First-principles data

Formula; Space group; Case; Functional; Remark; ΔEf [eV]
Pb7S3Se3Te; P1; neutral Te interstitial, 28-atom cell, from the pure elements; SCAN+rVV10; doubtful: it includes the strain energy of another functional's geometry; 1.9
monoclinic Y6PAs5; C2/m, #12; neutral As-site vacancy (site 3 of 3), 36-atom supercell, referenced to the pure elements; r²SCAN; -; 3.7